Simulation summary

With DD-PBE0 on HSE06 geometries, we obtain for a Sn_Ga-Mn_Ga pair in gallium(III) nitride (charge 0, spin 5/2, about C1 symmetry, nucleus: Ga with 4 N at 1.90 to 1.98 Å, 3.23 Å from the atom with the most spin, the higher in isotropic coupling's size of 2 such) (remark: the isotropic part lacks core polarization) an isotropic hyperfine parameter a(⁶⁹Ga) of 10.9 MHz and an axial hyperfine coupling constant b of ⁶⁹Ga (with A∥ = a + 2b) of 0.61 MHz.